According to r2SCAN, tetragonal intermetallic Nb4VCo5 (P4/mmm) (at the lattice parameters of Nb4VRh5) has a density of states within about 0.2 eV of the Fermi level of 1.074 states/eV per atom.
At the SG4 level, tetragonal Zr2MoC2 (zirconium molybdenum carbide) (P4/mbm) shows a formation energy of -0.42 eV per atom.
At the r2SCAN level, InNbO4 (P2/c) (+2% biaxial strain in the (001) plane, other dimensions held) shows a hole mass (harmonic mean over directions) of 2.045 m_e and a mean in-plane stress, positive in tension of 7.439 GPa.
According to SevenNet-l3i5 (machine-learned potential), orthorhombic intermetallic Au4Mg3 (Immm) has a volume of 18.1 Å³ per atom.